Calculated properties

* SrCaZn2Si2 [P-3m1], neutral Ca-on-Zn antisite, 24-atom cell: HSE12s (remark: doubtful: the average over energy may be far from the value at the Fermi level itself, and can even change the other way) density of states within about 0.4 eV of the Fermi level 0.195 states/eV per atom
* theta-tantalum(III) nitride, As dopant on a N site (As(N)), substitution level 1/18: MACE-MPA-0 (machine-learned potential) substitution energy 4.8 eV
* Ca2Au2Zn [P4/mbm], (100) surface, 7.3 Å film: MS0 (remark: doubtful: it includes the strain energy of another functional's geometry) surface energy 0.8 J/m2
* monoclinic nickel tungsten oxide, Se dopant on an O site (Se(O)) (next to 1 Ni and 2 W), substitution level 1/16: WC (remark: not the ground state; doubtful: it includes the strain energy of another functional's geometry) substitution energy 5.1 eV
* PtBi2Se (11-20) surface [R-3m, #166], t_film = 5.9 Å: r2SCAN+SOC (remark: doubtful: it includes the strain energy of another functional's geometry) surface energy 0.5 J/m2
* HfIrCoIn (110) surface [F-43m, #216], t_film = 6.7 Å: HSEsol net magnetic moment 0.2 μB/atom
* Ge11Si [C2, #5], Sn dopant on a Si site (Sn(Si)), substitution level 1/4: DFT-r2SCAN substitution energy 0.2 eV
* LaPtAs [P-6m2]: MS-PBEl density of states within about 0.4 eV of the Fermi level 0.373 states/eV per atom